Computed values

gaseous S(NMe2) by PBE0-D3(BJ) -> S-N internuclear separation (center-ligand) 1.632 Å, IAO partial charge of the central S atom -0.05 e, atoms-in-molecules (AIM) charge of the central S atom 0.31 e